{"compound": "trirutile-type TiLi₂F₆ (0 0 1) surface", "system": "13.4 Å slab", "method": "GGA-PBEsol", "average nearest-neighbor distance ⟨d_NN⟩ [angstrom]": 1.888, "z_max − z_min of the slab's atomic positions [angstrom]": 11.60, "minimum distance between any two atoms [angstrom]": 1.855}